- Mo6AgC (space group P4mm): DFT-r2SCAN cell volume per atom 15 Å^3/atom
- LiBiO2 (space group Cc): optB86b-vdW density ρ 7.02 g/cm^3